DFT results

| Crystal | System | Method | Remark | Result |
|---|---|---|---|---|
| substrate-free ZrO<sub>2</sub> film with a thickness of 8 cation layers, cut parallel to the (110) plane of the polar Pca21 crystal | polar axis: c, surface substitution: one O by 2 F, substitutions per face: 3, cell area: 37 Å² | r2SCAN+rVV10 | not checked against measurements; it may have no barrier to the lower form; only metastable | polar displacement at the film centre normalised to bulk, projected on the bulk polarisation direction 86 %; absolute in-plane polar displacement of the cations with respect to the anions at mid-film 0.248 Å; mid-film cation–anion polar displacement (out-of-plane magnitude) 0.000 Å |
| amorphous Ga-Zn oxide (Ga:Zn = 2:1) | O atom (bonded to 2 Ga and 1 Zn; 3.30 Å from the defect) at interstitial H (charge +1; as a hydroxyl; nearest metals Ga at 2.5 Å, Ga at 2.6 Å, Ga at 2.7 Å, Zn at 2.9 Å and Ga at 2.9 Å) | r2SCAN | such values missed their lab check; a learned potential made the glass; includes a lasting rearrangement of the glass | oxygen-17 quadrupolar coupling C_Q 5.15 MHz; η<sub>Q</sub> 0.61 |
| bare Al(111) | reaction SiH2Cl2 → SiH2Cl* + Cl* (dissociative adsorption), 1.10 nm² cell | RPBE//r2SCAN+rVV10 | r2SCAN+rVV10 missed its lab check on barriers; a higher saddle may lie on the way; a lower path may exist | activation barrier from the adsorbed state 0.94 eV; transition state energy with respect to the isolated reactants 0.97 eV; activation energy for the back reaction 0.96 eV; overall kinetic barrier (largest cumulative energy climb between any state and a later one) 0.97 eV |
| gas-phase abstraction Si(CH3)3(N(CH3)2) + CF3 → Si(CH2)(CH3)2(N(CH3)2) + CHF3 | - | ωB97M-V//ωB97X-D3(BJ) | - | Eckart tunneling coefficient of the highest-lying transition state at 100 °C 7.7; Eckart tunneling coefficient of the highest-lying transition state at 200 °C 3.5; Eckart tunneling coefficient of the highest-lying transition state at 300 °C 2.4; Eckart tunneling coefficient of the highest-lying transition state at 400 °C 1.9 |